## F-doped silicon oxide (SiOF) with 7 at.% F (amorphous Si36F8O68 model), reaction Si-O + HCl → Si-Cl + H-O of one molecule with one Si-O bond, for one representative 1.62 Å Si–O bond, attacked Si coordinated by 4 O, leaving O by 2 Si, Si–O–Si angle 142°
r²SCAN on r²SCAN+rVV10 geometries results
remark: not checked against measurements; the glass is a bond-switching model
E(pre-reaction complex) − E(empty glass) − E(free molecule): -0.22 eV

## porous carbon-doped oxide (SiCOH) with a methyl-to-silicon ratio of 2:3 (Si27C18O45H54 supercell), reaction Si-CH3 + NH3 → Si-NH2 + CH4 of one molecule with one Si-CH3 bond, one representative site, d(Si–C) = 1.84 Å, attacked Si bound to 3 O + 1 C, leaving C to 3 H + 1 Si, ∠Si–C–X = 109°, 111°, 112°
PBE0-D3(BJ) on r²SCAN+rVV10 geometries results
remark: not checked against measurements; the glass is a bond-switching model
E(pre-reaction complex) − E(empty glass) − E(free molecule): -0.38 eV

## hydrogen-free silicon oxycarbide glass with 9 atomic percent carbon (simulated as Si42C10O64), reaction Si-O + HF → Si-F + H-O of one molecule with one Si-O bond, for one representative 1.61 Å Si–O bond, attacked Si coordinated by 4 O, leaving O by 2 Si, Si–O–Si angle 122°
PBE0-D3(BJ) on r²SCAN+rVV10 geometries results
remark: not checked against measurements; the glass is a bond-switching model
E(pre-reaction complex) − E(empty glass) − E(free molecule): -0.36 eV

## Si22C22O33H66 model of organosilicate glass (SiCOH) with a methyl-to-silicon ratio of 1, reaction Si-O + NH3 → Si-NH2 + H-O of one molecule with one Si-O bond, a single typical 1.62 Å bond between the attacked Si (bound to 3 O, 1 C) and the leaving O (bound to 2 Si, bond angle 150°)
r²SCAN on r²SCAN+rVV10 geometries results
remark: not checked against measurements; the glass is a bond-switching model
E(pre-reaction complex) − E(empty glass) − E(free molecule): 0.00 eV

## a-SiO2 with OH:Si = 1:6 (Si36O75H6 cell), reaction Si-O + H2 → Si-H + H-O of one molecule with one Si-O bond, for one representative 1.61 Å Si–O bond, attacked Si coordinated by 4 O, leaving O by 2 Si, Si–O–Si angle 157°
r²SCAN on r²SCAN+rVV10 geometries results
remark: not checked against measurements; the glass is a bond-switching model
E(pre-reaction complex) − E(empty glass) − E(free molecule): 0.48 eV

## amorphous SiOCN with 11 at.% H (Si40O40N18C10H14 model), reaction Si-O + NH3 → Si-NH2 + H-O of one molecule with one Si-O bond, for cleavage of one typical 1.63 Å bond between the Si under attack (bound to 1 O, 2 N, 1 C) and the departing O (bound to 2 Si, bond angle 114°)
rev-vdW-DF2 on r²SCAN+rVV10 geometries results
remark: not checked against measurements; the glass is a bond-switching model
E(pre-reaction complex) − E(empty glass) − E(free molecule): -0.70 eV

## organosilicate glass (SiCOH) with 25% of its bridges as Si-CH2-Si (Si32C16O48H32 model), reaction Si-C + H2 → Si-H + H-C of one molecule with one Si-C bond, for one 1.86 Å Si–C bond selected for low transition-state energy, attacked Si coordinated by 1 O and 3 C, leaving C by 2 H and 2 Si, at 99°, 107° and 132° to the breaking bond
rev-vdW-DF2 on r²SCAN+rVV10 geometries results
remark: not checked against measurements; the glass is a bond-switching model
E(pre-reaction complex) − E(empty glass) − E(free molecule): 0.03 eV

## densified SiO2 glass, reaction Si-O + H2O → Si-OH + H-O of one molecule with one Si-O bond, for one representative 1.63 Å Si–O bond, attacked Si coordinated by 4 O, leaving O by 2 Si, Si–O–Si angle 131°
r²SCAN on r²SCAN+rVV10 geometries results
remark: not checked against measurements; the glass is a bond-switching model; other bonds change too
E(pre-reaction complex) − E(empty glass) − E(free molecule): 0.06 eV

## amorphous Si40C44H60 (SiC:H, [H] = 42 at.%), reaction Si-Si + HF → Si-F + H-Si of one molecule with one Si-Si bond, at one representative 2.48 Å bond, attacked Si coordinated to 3 C and 1 Si, leaving Si coordinated to 3 C and 1 Si at 99°, 107° and 110° to that bond
PBE0-D3(BJ) on r²SCAN+rVV10 geometries results
remark: not checked against measurements; the glass is a bond-switching model
E(pre-reaction complex) − E(empty glass) − E(free molecule): -0.32 eV

## amorphous Zr2Al2O7, reaction Al-O + NH3 → Al-NH2 + H-O of one molecule with one Al-O bond, at one 1.85 Å bond picked as typical, with the attacked Al bonded to 6 O, and the leaving O to 2 Al and 1 Zr at angles of 111° and 114° to the bond
r²SCAN on r²SCAN+rVV10 geometries results
remark: not checked against measurements; a learned potential made the glass; other bonds change too; the search is unsure in glasses with a metal
E(pre-reaction complex) − E(empty glass) − E(free molecule): 2.60 eV

## Si2N2O in non-crystalline form, reaction Si-N + H2 → Si-H + H-N of one molecule with one Si-N bond, one representative bond, length 1.75 Å, reacting Si center with 1 O and 3 N neighbors, departing N with 3 Si at 119° and 132° relative to the bond
PBE0-D3(BJ) on r²SCAN+rVV10 geometries results
remark: not checked against measurements; a learned potential made the glass
E(pre-reaction complex) − E(empty glass) − E(free molecule): 0.36 eV

## hydrogenated amorphous silicon carbonitride (a-SiCN:H, 39 at.% H, Si36N22C28H54 cell), reaction Si-H + CH3OH → Si-OCH3 + H2 of one molecule with one Si-H bond, cleavage of one 1.5 Å bond chosen for a low-lying transition state, between an attacked Si bonded to 2 H, 1 N and 1 C and a leaving H bonded to 1 Si
r²SCAN on r²SCAN+rVV10 geometries results
remark: not checked against measurements; the glass is a bond-switching model
E(pre-reaction complex) − E(empty glass) − E(free molecule): -0.30 eV

## amorphous BN with sp² bonding, reaction B-N + H2 → B-H + H-N of one molecule with one B-N bond, single reaction site chosen for low ETS and low E_product, 1.51 Å bond, first shell of attacked B: 3 N, of leaving N: 3 B, θ at N = 105° and 135° relative to the bond
r²SCAN on r²SCAN+rVV10 geometries results
remark: not checked against measurements; the glass is a bond-switching model
E(pre-reaction complex) − E(empty glass) − E(free molecule): 0.20 eV

## CaMgSi2O6 in non-crystalline form, reaction Mg-O + H2O → Mg-OH + H-O of one molecule with one Mg-O bond, at one 2.02 Å bond picked for a low transition state and for a low product, with the attacked Mg bonded to 5 O, and the leaving O to 1 Si, 1 Mg and 1 Ca at angles of 88° and 118° to the bond
r²SCAN on r²SCAN+rVV10 geometries results
remark: not checked against measurements; a learned potential made the glass; other bonds change too; the search is unsure in glasses with a metal; includes a lasting rearrangement of the glass
E(pre-reaction complex) − E(empty glass) − E(free molecule): -1.04 eV

## Al2O3 in non-crystalline form, reaction Al-O + CH3OH → Al-OCH3 + H-O of one molecule with one Al-O bond, one typical site with d(Al–O) = 1.91 Å, CN(attacked Al) = 5 O, CN(leaving O) = 4 Al, ∠Al–O–Al = 91°, 92° and 156° to this bond
PBE0-D3(BJ) on r²SCAN+rVV10 geometries results
remark: not checked against measurements; a learned potential made the glass; other bonds change too; the search is unsure in glasses with a metal; includes a lasting rearrangement of the glass
E(pre-reaction complex) − E(empty glass) − E(free molecule): 2.55 eV

## HfSiO4 in non-crystalline form, reaction Si-O + H2 → Si-H + H-O of one molecule with one Si-O bond, for cleavage of an individual 1.59 Å Si–O bond chosen for a low-lying transition state, target Si bearing 4 O, departing O shared by 1 Si and 1 Hf, bridging angle 103°
rev-vdW-DF2 on r²SCAN+rVV10 geometries results
remark: not checked against measurements; a learned potential made the glass; the search is unsure in glasses with a metal
E(pre-reaction complex) − E(empty glass) − E(free molecule): 0.06 eV

## PSG with a 1:8 P:Si atomic ratio (modeled as Si32P4O74), reaction P=O + HF → P(F)-OH of one molecule with one P=O bond, at one 1.45 Å bond picked for a low product, with the attacked P bonded to 4 O, and the double bond's O to 1 P
PBE0-D3(BJ) on r²SCAN+rVV10 geometries results
remark: not checked against measurements; the glass is a bond-switching model
E(pre-reaction complex) − E(empty glass) − E(free molecule): -0.61 eV

## Si28B6P4O75 model of BPSG with three B and two P for every 14 Si, reaction P=O + H2O → P(OH)-OH of one molecule with one P=O bond, at one 1.46 Å bond picked for a low product, with the attacked P bonded to 4 O, and the double bond's O to 1 P
r²SCAN+rVV10 results
remark: not checked against measurements; the glass is a bond-switching model; other bonds change too
E(pre-reaction complex) − E(empty glass) − E(free molecule): -1.05 eV

## amorphous La2Si2O7, reaction Si-O + H2O → Si-OH + H-O of one molecule with one Si-O bond, at one 1.64 Å bond picked as typical, with the attacked Si bonded to 4 O, and the leaving O to 1 Si and 2 La at angles of 95° and 118° to the bond
PBE0-D3(BJ) on r²SCAN+rVV10 geometries results
remark: not checked against measurements; a learned potential made the glass; other bonds change too; the search is unsure in glasses with a metal
E(pre-reaction complex) − E(empty glass) − E(free molecule): -0.28 eV

## OSG (SiCOH) with one methyl group per three Si atoms (modeled as Si30C10O55H30), reaction Si-O + H2O → Si-OH + H-O of one molecule with one Si-O bond, for one representative 1.6 Å Si–O bond, attacked Si coordinated by 4 O, leaving O by 2 Si, Si–O–Si angle 164°
rev-vdW-DF2 on r²SCAN+rVV10 geometries results
remark: not checked against measurements; the glass is a bond-switching model
E(pre-reaction complex) − E(empty glass) − E(free molecule): -0.32 eV

## Si40O70 model of amorphous SiOₓ with x = 1.75, reaction Si-O + NH3 → Si-NH2 + H-O of one molecule with one Si-O bond, single representative bond, d(Si–O) = 1.63 Å, ∠Si–O–Si = 147°, attacked Si bonded to 3 O + 1 Si, leaving O to 2 Si
PBE0-D3(BJ) on r²SCAN+rVV10 geometries results
remark: not checked against measurements; the glass is a bond-switching model; other bonds change too
E(pre-reaction complex) − E(empty glass) − E(free molecule): -0.09 eV

## borosilicate glass with a 4:15 molar ratio of boron to silicon (model composition Si30B8O72), reaction B-O + NH3 → B-NH2 + H-O of one molecule with one B-O bond, attack on B in one BO3 unit, breaking a representative 1.36 Å bond to the O that bridges 1 B and 1 Si at 143°
r²SCAN on r²SCAN+rVV10 geometries results
remark: not checked against measurements; the glass is a bond-switching model
E(pre-reaction complex) − E(empty glass) − E(free molecule): -0.60 eV

## amorphous SiBCN with 8% H (modelled as Si28B24N54C8H10), reaction B-N + H2 → B-H + H-N of one molecule with one B-N bond, at one 1.44 Å bond picked for a low product, with the attacked B bonded to 2 N and 1 C, and the leaving N to 1 H and 2 B at angles of 104° and 114° to the bond
r²SCAN+rVV10 results
remark: not checked against measurements; the glass is a bond-switching model; this glass's gap and easiest reactions may be those of defects
E(pre-reaction complex) − E(empty glass) − E(free molecule): 0.04 eV

## hydrogenated amorphous silicon carbonitride (a-SiCN:H, 21 at.% H, Si46N32C26H28 cell), reaction Si-C + H2O → Si-OH + H-C of one molecule with one Si-C bond, for one 1.92 Å Si–C bond selected for low transition-state energy, attacked Si coordinated by 2 N and 2 C, leaving C by 1 H and 3 Si, at 84°, 111° and 113° to the breaking bond
r²SCAN on r²SCAN+rVV10 geometries results
remark: not checked against measurements; the glass is a bond-switching model; this glass's gap and easiest reactions may be those of defects; counted from a lower form of the glass
E(pre-reaction complex) − E(empty glass) − E(free molecule): 0.18 eV